At the DFT-PBE level, Zr₂TaHfN₄ (P6̄m2, hexagonal) (remark: doubtful: it includes the strain energy of another functional's geometry) shows an E_f of -1.72 eV atom⁻¹.

At the GW (G₀W₀@PBE) level, CaMg₂As₂ (P3̄m1, trigonal) shows a theoretical smallest direct gap of 2.331 eV.

According to revPBE, hcp Y (P63/mmc) has a N(E) within ~0.2 eV of E_F of 2.026 states/eV per atom.

At the HSE06@PBE level, scheelite-type BaWO₄ (I4₁/a, tetragonal) shows a theoretical band gap of 6.43 eV.